1. Sr2CoPd6 (Fm-3m): r2SCAN energy of formation -0.35 eV per atom
2. BaCu2O3 (I41/amd): r2SCAN+U energy of formation -1.51 eV per atom
3. GeN₆Ti₂W (Cc): r2SCAN energy of formation -0.89 eV per atom
4. Mo₂O₁₅P₄Pb₂ (P1̄): r2SCAN+U energy of formation -2.13 eV per atom
5. F₂NTa (P2₁/m): r2SCAN+rVV10 energy of formation -2.58 eV per atom
6. GeS₄Ta (Amm2): r2SCAN+rVV10 energy of formation -0.77 eV per atom
7. MnO₅ScTh (P2₁/c): r2SCAN+U energy of formation -3.39 eV per atom
8. hexagonal Si₂W: r2SCAN energy of formation -0.24 eV per atom [expt.: Si2W (I4/mmm): formation enthalpy -22.2 kcal/mol (298 K, listed as formation energy)]
9. PtWCl6 (P-1): r2SCAN+rVV10 energy of formation -0.88 eV per atom
10. Sc3FeCo2 (P4/mmm): r2SCAN energy of formation -0.17 eV per atom
11. CCoMg (Pnma): r2SCAN energy of formation 0.09 eV per atom
12. MgMn₂MoO₆ (Ibca): r2SCAN+U energy of formation -2.23 eV per atom
13. RhSiYZn (I4/mmm): r2SCAN energy of formation -0.74 eV per atom
14. Al₄Si₃ (Pmma): r2SCAN energy of formation 0.07 eV per atom
15. TcMn4Os5 (P4/mmm): PBEsol energy of formation 0.06 eV per atom
16. FeGa₂S₅ (Pmn2₁): r2SCAN+rVV10 energy of formation -0.68 eV per atom
17. HgCrO4 (P21/c): r2SCAN energy of formation -1.33 eV per atom
18. Co₃Pt₄Sb (I4/mmm): r2SCAN energy of formation -0.10 eV per atom
19. CuAlSn2 (P21): r2SCAN energy of formation -0.06 eV per atom
20. BiAlRuTe5 (Pmn21): r2SCAN+rVV10 energy of formation -0.27 eV per atom
21. Cs₃I₅Mn (I4/mcm): r2SCAN+U+rVV10 energy of formation -1.50 eV per atom
22. BaO₅SnZr (I4̄m2): r2SCAN energy of formation -2.91 eV per atom
23. AlCuHg₃O₅ (P1): r2SCAN+rVV10 energy of formation -1.20 eV per atom
24. CmSeI (Pmmn): r2SCAN+rVV10 energy of formation -1.81 eV per atom
25. Co2RhSi (Cmcm): r2SCAN energy of formation -0.29 eV per atom
26. CuO₃Sr (Pm3̄m): r2SCAN energy of formation -1.53 eV per atom
27. Ni3PdPtCu3 (P4mm): LDA energy of formation -0.04 eV per atom
28. BaCuF₆Fe (P2₁2₁2₁): r2SCAN+U energy of formation -2.85 eV per atom
29. Al₃Se₆Y (P2/m): r2SCAN+rVV10 energy of formation -1.11 eV per atom
30. Ba₂Ni₃ (P3̄m1): r2SCAN energy of formation -0.02 eV per atom
31. Fe₂W Laves phase: r2SCAN energy of formation 0.13 eV per atom
32. AuInO₅Pb (P3m1): r2SCAN+rVV10 energy of formation -0.86 eV per atom